Computed values

Calculations on Co(EtCp)2 adsorbed on Al/Co-terminated CoAl(110) with detailed balance with unit sticking on r2SCAN+rVV10//rev-vdW-DF2 (remark: the same calculation in rev-vdW-DF2 missed its lab check on binding energies; the slab's lower magnetic state isn't used) yield a log₁₀ of the desorption rate coefficient in s⁻¹ at 200 °C of 0.6, a log₁₀ of the desorption rate coefficient in s⁻¹ at 300 °C of 3.9 and a log₁₀ of the desorption rate coefficient in s⁻¹ at 400 °C of 6.2.
Calculations on the gas-phase ion-pair formation e⁻ + TiF4(thf) → TiF3(thf)⁺ + F⁻ + e⁻ (thf: tetrahydrofuran) with r2SCAN-D4//ωB97X-D3(BJ) (remark: not checked against measurements) yield a 0 K thermochemical threshold energy of 8.78 eV.
With PBEsol, we obtain for polar orthorhombic (Pca21) HfO2 with Al on 6.25% of the cation sites and compensating vacancies on 1.56% of the O sites ((001) film at +2% biaxial strain, one quasi-random Hf30Al2O63 cell, uniform polarization reversal through the tetragonal structure) (remark: not checked against measurements; the tetragonal structure is no minimum here, so the path may pass by others) an activation barrier for ferroelectric switching of 30.6 meV per formula unit, a reaction energy of polarization switching, E_final − E_initial, without dopant rearrangement of 29.1 meV per formula unit and a ferroelectric polarization Ps along c, half of the total reversal 2P_s of 37.1 μC cm⁻².
With ωB97M-V//ωB97X-D3(BJ), we obtain for the gas-phase dissociation SiH2F⁻ → SiHF + H⁻ (remark: not checked against measurements) a dissociation energy at 0 K of 3.10 eV.
Calculations on Li2PdH2 (space group I4/mmm) (r²SCAN geometry) with r2SCAN yield a ρλ along the a axis at constant λ of 25.4 ×10⁻¹⁶ Ω m², a ρ₀λ product along c (constant mean free path approximation) of 466 ×10⁻¹⁶ Ω m² and a constant-mean-free-path ρλ (harmonic mean over the three principal axes) of 37.1 ×10⁻¹⁶ Ω m².
Calculations on the reaction SiMe3(NMe2) → SiMe3* + NMe2* (opening one of the surface's Si-O bonds; SiMe3(NMe2) = (dimethylamino)trimethylsilane) on α-cristobalite SiO2(101) slab with 4.9 Si-H terminations per nm² of surface (1.63 nm² supercell, gas pressure 10 Pa) with transition-state theory on ωB97M-V//r2SCAN+rVV10 (remark: r2SCAN+rVV10 missed its lab check on sticking probabilities; with estimated vibrations) yield a log10(k/s⁻¹) from the adsorbed state at 250 °C of -7.0.
With r2SCAN with semicore states, we obtain for a Zn atom (bonded to 4 O at 1.92 to 2.05 Å) in amorphous 1:1:2 indium-gallium-zinc oxide (melt-quench model no. 6, without defects) (remark: such values missed their lab check; a learned potential made the glass) a ⁶⁷Zn NQCC (C_Q) of -22.5 MHz.
With HISS, we obtain for an O vacancy in amorphous In-Ga-Zn oxide (In:Ga:Zn = 1:1:4) (mean over sites, Fermi level at the conduction band minimum, against ½O2) (remark: a learned potential made the glass; not checked against measurements; some of its traps are shallow in r2SCAN, and may ionise in a larger cell) a charged-state formation energy (q = 0) of 4.00 eV.
With ωB97M-V/C-PCM//B3LYP-D4, we obtain for the aqueous cleavage of the Hf-O bond of Hf(OH)3-OTi(OH)3 (a cluster model of doped or mixed HfO2) by HF with H3O⁺ (with 3 extra waters treated explicitly, 1 mol L⁻¹ preassembled etchant, metal first coordinates the incoming group) (remark: this method missed its lab check; no saddle was found, so a constrained structure stands in for it; includes the metal's uptake of water; the metal may hold too few waters; forms with a further bridge, which can be much lower, were left out) a free energy of the third transition state (Hf-O bond breaking) with respect to the isolated reactants at 25 °C of -61.2 kJ/mol.
Calculations on the etch step F2(g) → F (on a further Si) + F (on the site's neighbour Si and the site's own Sn), with the surface's Si-Sn (the named bond) parted (the first reaction of F2 near the Sn-Si back bond of (*Si)2SnF2; once the site has reacted with 1 F2; Sn in place of the reacting Si atom) on Si(100)-(2×1):F with one F per dimer atom (lateral cell size: 1.18 nm²) with r2SCAN+rVV10 yield a ΔE_ZPE of adsorption into the pre-reaction state of 0.02 eV and a ZPE(product) − ZPE(separated reactants) of 0.05 eV.
Calculations on the aqueous species Ni(C2H8N2)(OH)(H2O)3⁺ (octahedral, triplet, ligand bound by 2 amine N; ligand, in any protonation state: ethylenediamine) with ωB97M-V/SMD//B3LYP-D4 with no outer waters yield a partial charge on Ni from IAO population analysis of 1.33 e, an intrinsic atomic orbital charge on the ethylenediamine ligand of 0.28 e, an average H2O ligand charge (IAO) of 0.05 e, a net charge of the coordinated OH group in the intrinsic atomic orbital basis of -0.75 e, an IAO partial charge of the most positively charged hydrogen atom of 0.430 e and a spin population on Ni of 1.73.
With transition-state theory with Eckart tunneling on PW6B95-D3(BJ)//ωB97X-D3(BJ), we obtain for the gas-phase abstraction SnCl4 + H → SnCl3 + HCl a log₁₀ of the second-order rate constant (cm³ molecule⁻¹ s⁻¹) in the infinite-pressure limit at 100 °C of -12.3, a log₁₀ of the second-order rate constant (cm³ molecule⁻¹ s⁻¹) in the infinite-pressure limit at 200 °C of -11.8, a log₁₀ of the second-order rate constant (cm³ molecule⁻¹ s⁻¹) in the infinite-pressure limit at 300 °C of -11.4 and a log₁₀ of the second-order rate constant (cm³ molecule⁻¹ s⁻¹) in the infinite-pressure limit at 400 °C of -11.2.
Calculations on the gas-phase reaction Ti(NMe2)4(NCMe) → Ti(NMe2)4 + MeCN (NCMe: acetonitrile) with PBE0-D3(BJ) (remark: not checked against measurements; a ligand is only loosely held) yield a bond dissociation enthalpy at 298 K of 20.4 kJ/mol and an entropy of reaction, ΔS_rxn (T = 298 K, P = 1 bar) of 141 J/(mol K).
With rev-vdW-DF2 on r2SCAN+rVV10 geometries, we obtain for one Ne atom in amorphous hydrogenated silicon carbide (a-SiC:H) containing 42 at.% hydrogen (Si40C44H60 model) (at the minimum-energy site of one simulation cell, centre 2.13 Å from the closest atom of the guest-free glass, closest contact Ne···H = 2.15 Å) (remark: not checked against measurements; the glass is a bond-switching model) a binding energy of the dissolved species in the host (free gas as zero, negative if bound) of 0.06 eV.
With binary-encounter-Bethe (BEB) theory on Hartree-Fock orbitals with an ωB97M-V threshold, we obtain for gaseous WOS (name: oxosulfidotungsten) (remark: not checked against measurements; Hartree-Fock's electronic state may differ from DFT's; a ground state's spin is unsure; spin-contaminated) an electron-impact TICS at 10 eV of 0.354 Å², an electron-impact TICS at 12 eV of 1.05 Å², an electron-impact TICS at 15 eV of 2.53 Å², an electron-impact TICS at 20 eV of 4.91 Å², an electron-impact TICS at 30 eV of 7.76 Å² and an electron-impact TICS at 50 eV of 9.74 Å².
Calculations on the aqueous cleavage of the Si-O bond of Si(CH3)2-O in the ring Si(CH3)2O(SiH2O)2 (a cluster model of a low-k organosilicate) by HF (3 further explicit waters, etchant at 1 mol/L, associative path) with ωB97M-V/C-PCM//B3LYP-D4 (remark: this method missed its lab check) yield a ΔG of the reactant complex vs. separated reactants (25 °C) of 34.7 kJ/mol, a Gibbs free energy change for forming the intermediate adduct from the separated reactants at 25 °C of 103.4 kJ/mol and a product-complex free energy at 25 °C, referenced to the free reactants of 9.8 kJ/mol.
With HSE06 ΔSCF on r2SCAN geometries, we obtain for a Ti interstitial defect (Ti_i) in monoclinic HfO2 (space group P2_1/c) (charge +2, atom: O with 1 Ti at 1.93 Å and 3 Hf at 2.16 to 2.25 Å, 1.9 Å from the defect) (remark: such values missed their lab check; the ground state's spin is unsure) a ΔEB(O 1s) relative to the same site in the perfect lattice of 1.05 eV and an O 1s core-level binding energy shift relative to the average over O sites in the perfect crystal of 0.79 eV.
Calculations on surface dissociation AlH(N(CH3)2)* → AlH* + N(CH3)2* on NiAl(110) with Al/Ni termination with harmonic transition-state theory on r2SCAN+rVV10//rev-vdW-DF2 (remark: the same calculation in rev-vdW-DF2 missed its lab check on barriers) yield a base-10 logarithm of the forward reaction rate constant in s⁻¹ at 200 °C of 2.1, a base-10 logarithm of the forward reaction rate constant in s⁻¹ at 300 °C of 3.9, a base-10 logarithm of the forward reaction rate constant in s⁻¹ at 400 °C of 5.2 and a log10 of the backward rate constant in site⁻¹ s⁻¹ at 300 °C and unit coverages of 10.7.
With PBEsol, we obtain for Sr4Ti3O10 (Ruddlesden-Popper) ((001) film at -0.5% biaxial strain, space group Cmce, the ideal Ruddlesden-Popper cell's axes a ≤ b, single domain at 0 K and fixed strain) (remark: the same calculation in r2SCAN+rVV10 missed its lab check) an orientationally averaged static dielectric constant of 185, an out-of-plane static dielectric constant of 42.5, an εa(0) of 256, a zero-frequency dielectric constant for E ∥ b of 256 and an εc(0) of 42.5.
Calculations on an antiparallel bilayer of ZrSe2 midway between AbC AcB and AbC BaC stacking (sites lettered from the bottom, anions in capitals) with LDA (remark: not checked against measurements; rough, as the gap is nearly or fully closed) yield a total energy relative to the AbC AcB stacking of 11.97 meV per unit cell and an interlayer distance between facing atomic planes of 3.006 Å.
Calculations on the gas-phase dissociative ionization e⁻ + 1,4-C6H4F2 → C6H4F (SMILES Fc1cc[c]cc1) + F⁺ + 2 e⁻ (parent molecule: 1,4-difluorobenzene) with CCSD(T)//ωB97X-D3(BJ) yield a 0 K thermochemical threshold energy of 22.72 eV.
With r2SCAN, we obtain for a freestanding 0.46-nm-diameter nanowire oriented along the [110] direction of Al (space group Fm-3m) (3 atoms per unit cell) (remark: not checked against measurements) an excess energy with respect to bulk at 0 K of 1.163 eV per atom and a (E − E_bulk)/A at 0 K (A the nominal surface area) of 1.36 J m-2.
With rev-vdW-DF2, we obtain for the CH2N adsorbate on the N/Ti-terminated TiN(100) facet a net Bader charge of the adsorbate of -0.56 e, a work function change upon adsorption at one adsorbate per 1.07 nm² of 0.19 eV and a maximum harmonic vibrational wavenumber of the adsorbate of 2861 1/cm.
Calculations on the 180° domain wall on (100) in polar orthorhombic (Pca21) Hf0.5Zr0.5O2 (with the tetragonal pattern kept and the polar layers in register, cations ordered in planes that alternate along c) with HSE06 on r2SCAN+rVV10 geometries (remark: not checked against measurements) yield a calculated band gap (of a single domain, on the supercell's k-mesh) of 5.62 eV, a calculated band gap (with the walls, on the supercell's k-mesh) of 5.33 eV, a valence band maximum referenced to the monodomain VBM of 0.17 eV and a conduction band minimum relative to that of a single domain of -0.11 eV.